## the transition state for diffusion of F into the W(110) surface, the most weakly bound atom of an adsorbed layer of 10.5 F atoms/nm² (6 per cell), with the others left on the surface, between its most stable site up to 2.15 Å deep and that 2.15 to 4.3 Å deep
rev-vdW-DF2 results
remark: the saddle leads to a state with another adatom moved
magnitude of the largest host-atom displacement from all F in the simulation cell: 0.67 Å
host-lattice strain energy per cell due to all F atoms: 4.20 eV

## N absorbed interstitially just under the (101̄0) surface of Ru, the most weakly bound atom of an adsorbed layer of 4.3 N atoms/nm² (3 per cell), with the others left on the surface, most stable site 2.15 to 4.3 Å deep
rev-vdW-DF2 results
magnitude of the largest host-atom displacement from all N in the simulation cell: 0.18 Å
host-lattice strain energy per cell due to all N atoms: 1.09 eV

## transition state for diffusion of F into the stepped Rh(211) surface, the most weakly bound atom of an adsorbed layer of 5.6 F atoms/nm² (4 per cell), with the others left on the surface, between its most stable site up to 2.15 Å deep and that 2.15 to 4.3 Å deep
rev-vdW-DF2 results
remark: the saddle leads to a state with a displaced host atom
magnitude of the largest host-atom displacement from all F in the simulation cell: 1.15 Å
host-lattice strain energy per cell due to all F atoms: 3.79 eV